Formula; Space group; Case; Theory; Remark; Result
NbCl5 on the Si-terminated (10-12) surface of NbSi2 precovered with 5.2 I/nm²; -; 1.53 nm² cell; rev-vdW-DF2; -; "net Bader charge on the adsorbate -0.46 e; work function change on adsorption 0.37 eV; highest harmonic wavenumber of the adsorbate 411 cm-1"
C-type O3Sc2; -; B_O; DD-RSH-CAM; -; "highest stable charge 5 e; lowest stable charge -3 e"
amorphous multicomponent oxide with In, Ga and Zn cations in a mole ratio of 10:1:1; -; "O atom (bonded to 4 In; 3.49 Å from the defect) at interstitial H (charge +1; as a hydroxyl; nearest metals Zn at 2.5 Å, In at 2.8 Å, In at 2.9 Å, In at 3.0 Å and In at 3.0 Å)"; LAK on r2SCAN geometries; "such values missed their lab check; a learned potential made the glass; the structure isn't a minimum in HSE06; includes a lasting rearrangement of the glass"; quadrupole coupling C_Q of ¹⁷O -2.92 MHz
reaction Zr(Cp)* → Zr* + (Cp)* on Al-terminated D023-ZrAl3(110); -; -; optB88-vdW//rev-vdW-DF2; the same calculation in rev-vdW-DF2 missed its lab check; activation barrier from the adsorbed reactant 2.50 eV
layered hexagonal ZnO with Sn donors on 2.08% of the cation sublattice and compensating metal-site vacancies on 2.08% of it, flat layers imposed; -; stress-free, one quasi-random Zn46SnO48 cell; r2SCAN; not checked against measurements; "lattice constant a 3.417 Å; lattice constant c 4.501 Å"
interstitial Si near the interface of HfO2/SiO2 on Si(001); -; 1.3 Å into the amorphous HfO2 from interface 2, the first interface of SiO2 with HfO2, bonded to 1 Hf + 3 O at charge +2, bonded to 3 O + 1 Si at charge 0; TASK; "one site in one model; shallow levels aren't counted; includes a wider rearrangement of the stack; its depth differs with its charge"; "stable charge with the Fermi level at the VBM of Si 2 e; stable charge with the Fermi level at the CBM of Si 0.00 e"
orthorhombic HfO2; #29; Sr_Hf-V_O, charge +1, spin 1/2, on the O site with 3 Hf at a mean 2.10 Å, about C1 symmetry, nucleus: Hf with 7 O at 2.07 to 2.23 Å, 2.07 Å from the atom with the most spin; PBEsol on HSE06 geometries; "this charge is never the stable one; the electron may be partly the host's own"; net spin on the atom (in its Voronoi cell) -0.003 electrons
wurtzite BeO; #186; V_O, charge 0, atom: Be with 3 O at 1.65 to 1.66 Å, 1.6 Å from the defect; r2SCAN ΔSCF; "such values missed their lab check, which had only other elements; functionals differ on Be's initial-state shifts"; "initial-state part of the Be 1s shift (relative to the perfect crystal) 0.22 eV; final-state (screening) part of the Be 1s shift (relative to the perfect crystal) -0.78 eV"